GGA-PBEsol predicts that the (110) surface of BaCuBi (space group I41md) (8.3 Å film) has a γ<sub>surf</sub> of 0.6 J/m2.

HSEsol predicts that the (110) surface of MnFePtNi3 (space group P4mm) (7.4 Å film) (remark: doubtful: it includes the strain energy of another functional's geometry) has a γ<sub>surf</sub> of 2.0 J/m2.

GGA-PBEsol predicts that the (110) surface of ScHfZn2 (space group Fm-3m) (9.3 Å film) has a γ<sub>surf</sub> of 1.7 J/m2.

HSE06 hybrid DFT predicts that the (010) surface of Mn6Rh5Pd (space group Cmmm) (12.7 Å film) (remark: doubtful: it includes the strain energy of another functional's geometry) has a γ<sub>surf</sub> of 1.8 J/m2.

GGA-PBEsol gives the (010) surface of Ca2AlNbO6 (space group P21/c) (5.4 Å film) a γ<sub>surf</sub> of 1.2 J/m2.

r2SCAN+rVV10 gives the (001) facet of cobalt ruthenium phosphide CoRuP<sub>2</sub> (space group P2<sub>1</sub>/m, No. 11) (thickness t = 11.5 Å) a γ<sub>surf</sub> of 2.0 J/m2.

SevenNet-0 (machine-learned potential) gives the (001) facet of yttrium gold silicide YAuSi (space group Pnma, No. 62) (thickness t = 3.9 Å) a γ<sub>surf</sub> of 1.2 J/m2.

HSE06 hybrid DFT gives the (11-20) facet of ordered Sc<sub>0.5</sub>In<sub>0.5</sub>N (space group P3m1, No. 156) (thickness t = 5.3 Å) a γ<sub>surf</sub> of 1.6 J/m2.